Simulation summary

The point defect V_Sc× (next to 4 Cu, 3 Ru, 6 Sc and 1 Zn) in Sc₄RuCu₂Zn [#166] (cell size N_atoms = 32) was studied in HSE, where its electronic density of states near the Fermi level (within about 0.4 eV) equals 0.515 states/eV per atom.
Within r2SCAN+SOC, ScIrGa [#62] is found to have an electronic density of states near the Fermi level (within about 0.4 eV) of 0.502 states/eV per atom.
The point defect V_Zr× (8-fold site) in Zr₅Pb₃P [#193] (cell size N_atoms = 36) was studied in HSE, where its electronic density of states near the Fermi level (within about 0.4 eV) equals 0.466 states/eV per atom.
The point defect V_Ge× (next to 4 Ni and 4 Pt) in Pt₃Ni₃Ge₄ [#38] (cell size N_atoms = 30) was studied in r2SCAN+rVV10, where its electronic density of states near the Fermi level (within about 0.4 eV) equals 0.428 states/eV per atom.